Relaxed structures from a DFT study of Be on Si's site at the 90° Shockley partial in Si (Fd-3m)

They can include metastable forms and reference structures, such as a clean host or a free molecule. Learned potentials proposed many of the starting structures, and made any amorphous part.

The defect in the dipole's cell (BeSi575, charge -1, net moment 1 μB), relaxed in r2SCAN:
576
Lattice="18.8602 -18.9094 0.0129 21.0645 18.9094 -0.0214 0 0 15.3992" pbc="T T T"
Si 19.638 -16.151 0.019
Si 21.827 -15.351 0.019
Si 15.073 -12.994 0.013
Si 21.738 -12.993 0.013
Si 17.293 -12.202 0.015
Si 23.922 -12.164 0.012
Si 10.55 -9.868 0.015
Si 17.263 -9.836 0.012
Si 23.898 -9.823 0.008
Si 19.488 -9.052 0.011
Si 19.521 -6.691 0.011
Si 26.125 -6.702 -0.001
Si 8.258 -5.887 0.009
Si 15.071 -5.895 0.005
Si 21.749 -5.902 0.008
Si 28.336 -5.937 0.02
Si 28.378 -3.597 0.032
Si 15.17 -3.529 0.003
Si 21.857 -3.542 0.008
Si 3.674 -2.76 0.021
Si 17.444 -2.755 0.004
Si 24.092 -2.754 0.002
Si 17.744 -0.405 0.012
Si 1.075 0.394 0.033
Si 19.984 0.397 -0.005
Si 20.268 2.747 0.005
Si 34.016 2.718 0.016
Si 7.341 2.789 0.001
Si 13.747 2.895 0.016
Si 22.521 3.538 0.007
Si 36.225 3.55 0
Si 15.957 3.608 0.007
Si 29.372 5.806 0.022
Si 16.016 5.944 0.009
Si 22.623 5.897 0.003
Si 31.612 6.641 -0.001
Si 18.228 6.713 0.003
Si 24.87 6.668 0.008
Si 24.895 9.037 0.003
Si 11.642 9.064 -0.009
Si 18.245 9.06 0.006
Si 13.845 9.836 0.026
Si 20.455 9.849 -0.001
Si 27.13 9.821 0.014
Si 20.416 12.205 -0.002
Si 27.102 12.198 0.001
Si 16.008 12.956 -0.007
Si 22.627 12.992 -0.004
Si 22.53 15.352 -0.005
Si 18.086 16.137 -0.006
Si 3.342 -0.401 0.082
Si 7.628 0.426 0.072
Si 29.374 3.404 0.072
Si 13.815 12.171 0.06
Si 30.565 -2.789 0.154
Si 13.351 0.613 0.262
Si 30.98 -0.501 0.678
Si 11.137 0.616 1.254
Si 33.238 -0.573 1.678
Si 11.719 -3.425 1.805
Si 10.58 2.867 1.759
Si 16.32 -16.145 1.942
Si 18.521 -15.347 1.944
Si 18.422 -12.99 1.938
Si 25.025 -12.961 1.923
Si 13.903 -12.246 1.937
Si 20.629 -12.2 1.937
Si 13.898 -9.857 1.929
Si 20.597 -9.844 1.933
Si 27.187 -9.819 1.907
Si 16.136 -9.058 1.939
Si 29.404 -9.091 1.927
Si 9.431 -9.046 1.942
Si 22.804 -9.046 1.934
Si 29.396 -6.772 1.934
Si 16.17 -6.683 1.94
Si 22.834 -6.696 1.932
Si 9.434 -6.641 1.929
Si 18.416 -5.905 1.937
Si 25.048 -5.914 1.926
Si 11.686 -5.825 1.869
Si 25.14 -3.566 1.927
Si 4.83 -3.538 1.949
Si 18.522 -3.541 1.94
Si 33.707 -2.859 1.927
Si 20.774 -2.751 1.93
Si 14.058 -2.7 1.907
Si 27.787 -0.478 1.891
Si 21.057 -0.4 1.912
Si 23.332 0.382 1.862
Si 37.695 0.403 1.919
Si 23.637 2.732 1.916
Si 4.075 2.759 1.934
Si 16.971 2.757 1.936
Si 32.74 3.406 1.927
Si 19.199 3.546 1.932
Si 25.937 3.469 1.914
Si 6.227 3.606 1.905
Si 12.714 3.731 1.921
Si 25.999 5.85 1.919
Si 32.735 5.81 1.919
Si 19.3 5.902 1.928
Si 12.736 6.038 1.93
Si 14.95 6.744 1.934
Si 21.526 6.694 1.927
Si 8.343 6.768 1.862
Si 28.27 9.015 1.936
Si 14.95 9.073 1.945
Si 21.555 9.055 1.926
Si 23.782 9.841 1.925
Si 17.149 9.854 1.929
Si 17.107 12.198 1.928
Si 23.753 12.206 1.923
Si 19.302 12.991 1.923
Si 25.977 13.004 1.926
Si 19.199 15.342 1.916
Si 21.387 16.142 1.917
Si 21.069 18.501 1.927
Si 31.579 -5.978 2.015
Si 27.35 -2.792 1.957
Si 7.054 -2.709 1.956
Si 14.533 -0.372 2.009
Si 4.475 0.411 2.002
Si 16.751 0.402 1.96
Si 30.473 2.528 1.999
Si 28.261 6.613 1.958
Si 31.531 -3.647 2.088
Si 6.789 -0.342 2.107
Be 29.832 0.367 2.414
Si 11.235 -0.342 3.462
Si 26.572 0.326 3.741
Si 34.222 0.34 3.678
Si 9.469 3.683 3.695
Si 26.091 -9.067 3.839
Si 12.775 -9.034 3.846
Si 12.792 -6.633 3.824
Si 24.08 -2.759 3.846
Si 10.658 -2.649 3.753
Si 24.333 -0.408 3.809
Si 36.541 -0.412 3.785
Si 1.095 0.402 3.847
Si 33.985 2.71 3.825
Si 13.688 2.784 3.827
Si 22.535 3.534 3.84
Si 36.208 3.531 3.838
Si 22.635 5.899 3.845
Si 9.451 6.008 3.764
Si 31.608 6.626 3.85
Si 24.884 6.672 3.839
Si 18.234 9.042 3.849
Si 24.912 9.05 3.843
Si 20.407 12.195 3.847
Si 27.145 12.245 3.845
Si 22.616 12.983 3.846
Si 22.512 15.34 3.841
Si 18.09 16.151 3.836
Si 19.645 -16.147 3.869
Si 21.831 -15.344 3.87
Si 15.065 -13.011 3.858
Si 21.734 -12.993 3.862
Si 17.288 -12.214 3.862
Si 23.927 -12.195 3.857
Si 10.547 -9.878 3.862
Si 23.892 -9.852 3.855
Si 17.263 -9.849 3.859
Si 19.488 -9.061 3.858
Si 19.523 -6.7 3.856
Si 26.097 -6.739 3.851
Si 28.311 -6.03 3.857
Si 15.054 -5.87 3.863
Si 21.747 -5.905 3.855
Si 8.32 -5.807 3.863
Si 28.333 -3.723 3.866
Si 34.792 -3.593 3.871
Si 15.129 -3.492 3.869
Si 21.854 -3.55 3.851
Si 8.308 -3.391 3.854
Si 3.649 -2.769 3.864
Si 17.423 -2.742 3.866
Si 3.329 -0.408 3.87
Si 17.729 -0.392 3.92
Si 13.433 0.426 3.9
Si 20.003 0.395 3.869
Si 20.281 2.747 3.853
Si 27.022 2.66 3.861
Si 7.296 2.891 3.856
Si 29.369 3.358 3.925
Si 15.905 3.556 3.856
Si 29.368 5.776 3.901
Si 15.994 5.909 3.858
Si 18.21 6.691 3.851
Si 11.643 6.775 3.851
Si 11.637 9.095 3.858
Si 13.851 9.83 3.874
Si 20.444 9.838 3.85
Si 27.152 9.851 3.851
Si 13.828 12.156 3.902
Si 16.007 12.971 3.858
Si 30.446 -2.807 4.031
Si 7.703 0.6 4.123
Si 29.872 -0.537 4.496
Si 9.907 0.606 5.124
Si 27.702 -0.617 5.542
Si 10.447 2.851 5.627
Si 11.709 -3.435 5.738
Si 33.388 -0.424 5.72
Si 37.683 0.394 5.704
Si 8.357 6.748 5.714
Si 21.091 18.509 5.743
Si 16.298 -16.155 5.787
Si 18.506 -15.359 5.793
Si 18.413 -13 5.79
Si 25.024 -12.946 5.796
Si 13.938 -12.209 5.782
Si 20.621 -12.21 5.789
Si 20.587 -9.854 5.786
Si 13.915 -9.833 5.769
Si 27.195 -9.829 5.759
Si 9.429 -9.052 5.787
Si 22.795 -9.062 5.78
Si 29.4 -9.064 5.794
Si 16.15 -9.048 5.781
Si 9.432 -6.65 5.785
Si 16.181 -6.681 5.777
Si 22.817 -6.716 5.781
Si 29.396 -6.742 5.802
Si 31.596 -5.986 5.84
Si 18.426 -5.905 5.78
Si 25.026 -5.945 5.775
Si 11.679 -5.833 5.762
Si 4.814 -3.555 5.779
Si 25.09 -3.611 5.778
Si 18.535 -3.546 5.778
Si 27.296 -2.895 5.772
Si 20.786 -2.751 5.777
Si 33.692 -2.785 5.786
Si 7.023 -2.711 5.77
Si 14.018 -2.695 5.817
Si 21.079 -0.402 5.784
Si 4.314 0.405 5.822
Si 16.593 0.409 5.844
Si 23.324 0.395 5.757
Si 23.617 2.745 5.772
Si 4.079 2.77 5.783
Si 16.959 2.752 5.783
Si 19.195 3.539 5.774
Si 25.898 3.505 5.76
Si 32.853 3.502 5.784
Si 6.236 3.628 5.8
Si 12.661 3.585 5.753
Si 12.705 5.93 5.761
Si 19.298 5.899 5.775
Si 25.982 5.875 5.771
Si 32.783 5.875 5.771
Si 28.239 6.644 5.793
Si 14.916 6.702 5.782
Si 21.528 6.685 5.77
Si 14.933 9.043 5.795
Si 21.555 9.046 5.772
Si 28.261 9.034 5.78
Si 17.141 9.824 5.774
Si 23.782 9.828 5.77
Si 17.111 12.167 5.768
Si 23.747 12.194 5.767
Si 19.298 12.99 5.77
Si 25.969 12.989 5.768
Si 19.202 15.348 5.763
Si 21.393 16.145 5.766
Si 31.563 -3.661 5.885
Si 6.524 -0.376 5.883
Si 14.269 -0.333 5.946
Si 30.635 2.662 5.88
Si 31.196 0.349 6.188
Si 9.813 -0.374 7.31
Si 26.769 0.323 7.539
Si 10.406 -2.683 7.596
Si 24.451 -0.411 7.641
Si 34.504 0.369 7.605
Si 9.466 3.675 7.587
Si 9.443 5.997 7.641
Si 19.64 -16.151 7.718
Si 21.828 -15.35 7.719
Si 15.071 -12.998 7.713
Si 21.739 -12.993 7.713
Si 17.292 -12.203 7.716
Si 23.923 -12.163 7.712
Si 10.548 -9.869 7.714
Si 17.262 -9.838 7.712
Si 23.899 -9.821 7.708
Si 12.784 -9.054 7.696
Si 19.487 -9.053 7.711
Si 26.106 -9.039 7.685
Si 12.814 -6.668 7.674
Si 19.52 -6.692 7.71
Si 26.128 -6.699 7.699
Si 8.257 -5.886 7.708
Si 15.07 -5.896 7.704
Si 21.747 -5.902 7.707
Si 28.34 -5.931 7.723
Si 28.384 -3.586 7.729
Si 34.798 -3.628 7.684
Si 8.182 -3.513 7.698
Si 15.169 -3.529 7.703
Si 21.853 -3.543 7.708
Si 3.673 -2.761 7.719
Si 17.444 -2.755 7.703
Si 24.088 -2.754 7.699
Si 17.746 -0.405 7.71
Si 36.715 -0.409 7.666
Si 1.076 0.394 7.729
Si 19.988 0.397 7.689
Si 20.268 2.747 7.702
Si 27.028 2.684 7.664
Si 34.013 2.705 7.711
Si 7.341 2.789 7.701
Si 13.748 2.895 7.715
Si 29.337 3.426 7.734
Si 22.522 3.537 7.698
Si 36.222 3.547 7.704
Si 15.957 3.609 7.705
Si 29.361 5.822 7.716
Si 16.016 5.945 7.707
Si 22.623 5.897 7.7
Si 31.609 6.639 7.695
Si 11.647 6.741 7.682
Si 18.228 6.713 7.701
Si 24.87 6.666 7.699
Si 24.894 9.036 7.699
Si 11.643 9.063 7.69
Si 18.245 9.06 7.703
Si 13.847 9.832 7.723
Si 20.455 9.849 7.697
Si 27.13 9.82 7.708
Si 20.416 12.205 7.695
Si 27.101 12.197 7.698
Si 16.015 12.947 7.689
Si 22.627 12.992 7.694
Si 22.528 15.351 7.692
Si 18.096 16.136 7.69
Si 3.342 -0.401 7.78
Si 7.627 0.425 7.771
Si 13.82 12.166 7.754
Si 30.596 -2.847 7.856
Si 13.352 0.613 7.962
Si 31.138 -0.606 8.374
Si 11.137 0.616 8.953
Si 33.336 -0.602 9.376
Si 11.72 -3.424 9.505
Si 10.581 2.867 9.459
Si 16.323 -16.146 9.641
Si 18.524 -15.347 9.644
Si 18.423 -12.99 9.638
Si 25.025 -12.962 9.622
Si 13.896 -12.257 9.636
Si 20.63 -12.199 9.636
Si 13.892 -9.864 9.628
Si 20.598 -9.843 9.632
Si 27.187 -9.821 9.606
Si 16.132 -9.063 9.638
Si 29.405 -9.096 9.626
Si 9.43 -9.044 9.64
Si 22.806 -9.043 9.633
Si 29.399 -6.777 9.632
Si 16.167 -6.686 9.64
Si 22.835 -6.693 9.631
Si 9.434 -6.639 9.629
Si 18.413 -5.907 9.636
Si 25.05 -5.91 9.624
Si 11.686 -5.824 9.568
Si 25.14 -3.558 9.626
Si 4.828 -3.539 9.648
Si 18.519 -3.543 9.639
Si 33.743 -2.894 9.631
Si 20.77 -2.752 9.629
Si 14.058 -2.7 9.607
Si 21.048 -0.4 9.613
Si 27.607 -0.431 9.584
Si 23.319 0.387 9.564
Si 37.704 0.402 9.617
Si 23.626 2.737 9.617
Si 4.075 2.758 9.634
Si 16.973 2.758 9.635
Si 32.731 3.382 9.628
Si 19.202 3.546 9.631
Si 25.921 3.484 9.613
Si 6.227 3.605 9.604
Si 12.715 3.73 9.62
Si 32.72 5.798 9.618
Si 19.3 5.903 9.627
Si 25.991 5.861 9.619
Si 12.737 6.037 9.63
Si 14.951 6.744 9.634
Si 21.527 6.693 9.626
Si 8.343 6.766 9.561
Si 28.266 9.025 9.635
Si 14.951 9.072 9.645
Si 21.555 9.054 9.625
Si 23.782 9.838 9.624
Si 17.151 9.851 9.629
Si 17.111 12.195 9.628
Si 23.752 12.205 9.623
Si 19.304 12.989 9.623
Si 25.976 13.003 9.624
Si 19.202 15.34 9.616
Si 21.389 16.141 9.617
Si 21.075 18.501 9.627
Si 31.59 -6.007 9.72
Si 27.357 -2.788 9.656
Si 7.052 -2.709 9.656
Si 14.535 -0.372 9.708
Si 4.472 0.41 9.702
Si 16.754 0.403 9.659
Si 30.381 2.644 9.723
Si 28.252 6.626 9.654
Si 31.568 -3.683 9.787
Si 6.787 -0.342 9.807
Si 29.803 0.338 10.025
Si 11.236 -0.342 11.161
Si 34.251 0.338 11.388
Si 9.47 3.682 11.394
Si 26.089 -9.071 11.538
Si 12.775 -9.032 11.545
Si 26.092 -6.743 11.549
Si 12.792 -6.632 11.523
Si 24.076 -2.76 11.547
Si 10.658 -2.649 11.452
Si 24.298 -0.405 11.524
Si 36.56 -0.414 11.489
Si 26.517 0.363 11.48
Si 33.986 2.705 11.527
Si 13.689 2.784 11.526
Si 22.534 3.535 11.547
Si 36.209 3.531 11.534
Si 22.633 5.9 11.547
Si 9.451 6.006 11.463
Si 24.883 6.674 11.546
Si 24.911 9.052 11.546
Si 20.408 12.195 11.549
Si 27.144 12.247 11.546
Si 22.616 12.982 11.546
Si 22.511 15.339 11.542
Si 18.099 16.147 11.541
Si 19.647 -16.148 11.569
Si 21.832 -15.345 11.57
Si 15.064 -13.012 11.557
Si 21.734 -12.994 11.562
Si 17.288 -12.215 11.56
Si 23.926 -12.196 11.556
Si 10.547 -9.873 11.561
Si 23.89 -9.853 11.554
Si 17.263 -9.849 11.558
Si 19.487 -9.061 11.557
Si 19.521 -6.701 11.556
Si 28.307 -6.04 11.553
Si 15.054 -5.869 11.563
Si 21.745 -5.905 11.555
Si 8.32 -5.806 11.563
Si 28.327 -3.733 11.563
Si 34.806 -3.607 11.585
Si 15.129 -3.492 11.568
Si 21.849 -3.55 11.55
Si 8.307 -3.39 11.553
Si 3.649 -2.77 11.565
Si 17.423 -2.741 11.566
Si 3.327 -0.409 11.573
Si 17.728 -0.391 11.622
Si 1.093 0.401 11.551
Si 13.434 0.426 11.6
Si 20.002 0.396 11.574
Si 20.28 2.748 11.555
Si 26.99 2.693 11.575
Si 7.296 2.89 11.556
Si 15.906 3.557 11.556
Si 29.356 5.819 11.61
Si 15.994 5.91 11.558
Si 31.608 6.632 11.552
Si 18.211 6.691 11.552
Si 11.644 6.772 11.551
Si 18.235 9.042 11.551
Si 11.638 9.092 11.558
Si 13.854 9.823 11.579
Si 20.445 9.838 11.551
Si 27.151 9.854 11.554
Si 13.834 12.147 11.613
Si 16.013 12.961 11.564
Si 30.46 -2.867 11.722
Si 29.326 3.422 11.671
Si 7.702 0.6 11.823
Si 29.896 -0.617 12.226
Si 9.907 0.606 12.823
Si 27.691 -0.618 13.233
Si 10.447 2.85 13.327
Si 11.709 -3.434 13.438
Si 33.397 -0.423 13.418
Si 37.677 0.392 13.418
Si 8.357 6.747 13.413
Si 16.299 -16.155 13.486
Si 18.507 -15.359 13.491
Si 18.413 -12.999 13.489
Si 25.023 -12.947 13.495
Si 13.94 -12.207 13.482
Si 20.621 -12.21 13.488
Si 20.587 -9.854 13.485
Si 13.915 -9.831 13.469
Si 27.194 -9.83 13.459
Si 9.429 -9.05 13.488
Si 22.795 -9.062 13.479
Si 29.4 -9.066 13.492
Si 16.15 -9.047 13.48
Si 16.182 -6.68 13.477
Si 22.816 -6.716 13.48
Si 29.395 -6.745 13.5
Si 9.432 -6.648 13.484
Si 31.593 -5.985 13.546
Si 18.426 -5.905 13.48
Si 25.026 -5.946 13.474
Si 11.68 -5.832 13.462
Si 4.814 -3.555 13.481
Si 25.087 -3.611 13.476
Si 18.535 -3.546 13.478
Si 27.296 -2.903 13.47
Si 20.785 -2.751 13.479
Si 33.686 -2.786 13.484
Si 7.024 -2.712 13.47
Si 14.018 -2.694 13.517
Si 21.076 -0.401 13.492
Si 4.315 0.404 13.523
Si 16.592 0.409 13.545
Si 23.321 0.396 13.482
Si 23.615 2.746 13.483
Si 4.079 2.77 13.483
Si 16.959 2.752 13.483
Si 19.195 3.539 13.476
Si 25.895 3.508 13.494
Si 32.857 3.507 13.483
Si 6.236 3.627 13.5
Si 12.661 3.584 13.453
Si 12.704 5.93 13.462
Si 19.298 5.899 13.476
Si 25.981 5.878 13.482
Si 32.784 5.88 13.473
Si 14.916 6.7 13.484
Si 21.527 6.686 13.473
Si 28.236 6.653 13.513
Si 14.934 9.041 13.5
Si 21.555 9.047 13.473
Si 28.259 9.041 13.486
Si 17.141 9.823 13.478
Si 23.782 9.829 13.472
Si 17.111 12.166 13.478
Si 23.748 12.195 13.468
Si 19.298 12.99 13.473
Si 25.969 12.989 13.47
Si 19.203 15.347 13.47
Si 21.394 16.145 13.47
Si 21.087 18.508 13.45
Si 31.555 -3.659 13.611
Si 6.524 -0.376 13.583
Si 14.269 -0.333 13.646
Si 30.632 2.682 13.576
Si 31.215 0.373 13.868
Si 9.813 -0.374 15.009
Si 10.406 -2.683 15.295
Si 24.485 -0.415 15.348
Si 26.827 0.295 15.286
Si 34.47 0.374 15.326
Si 9.465 3.675 15.287
Si 9.442 5.998 15.341
Si 12.785 -9.052 15.396
Si 26.105 -9.041 15.384
Si 12.814 -6.667 15.373
Si 34.782 -3.615 15.393
Si 8.183 -3.513 15.398
Si 36.689 -0.409 15.377
Si 27.061 2.664 15.375
Si 11.647 6.742 15.382
